With PBEsol ΔSCF on r²SCAN+rVV10 geometries, we obtain for an O atom (in C3H6O; bonded to C, and to Si of the surface) of reacted acetone (turned into C4H9O (with CH3 from the slab, on Si)) on am-SiO2 with a surface concentration of 4.1 Si-CH3 moieties per nm² (coverage = 0.69/nm2) (remark: its lab check passed, but had no case like this; one small patch, and a learned potential made the glass; other products may be lower) a BE(O 1s) relative to E_vac of the surface prior to adsorption (single-line experimental calibration) of 537.05 eV and an O 1s BE shift from the substrate signal of -0.26 eV.